Simulation summary

Formula  Space group  Theory  θD from elastic constants [K]
TiMoAl6  C2/m  PBE  639.5
Li2TaNbO6  R-3  PBE  609.6
SnPb2GeSe4  P4/mmm  PBEsol  237.9
PtZnSn2  P-3m1  PBE  179.0
ScAl2InN4  Pmmm  LDA  807.7
NaLiZrMoO6  R3  MACE-MPA-0 (machine-learned potential)  493.7
B2AsN  P-4m2  PET-OMAD-S+D3(BJ) (machine-learned potential)  834.8
ScAl3N4  Pm-3m  RPBE  1028